{"formula": "low-density non-crystalline InGaZnO₄ (mass density 4.75 g/cm³)", "case": "O atom (bonded to 1 Ga and 2 Zn; 3.85 Å from the defect) at an O vacancy (charge +2; the missing O was bonded to 2 In and 1 Ga; nearest metals Ga at 1.7 Å, In at 2.5 Å, In at 2.7 Å, Zn at 3.1 Å and In at 3.4 Å)", "xc": "LAK on r2SCAN geometries", "remark": "such values missed their lab check; a learned potential made the glass", "quadrupole coupling C_Q of ¹⁷O [MHz]": 4.01}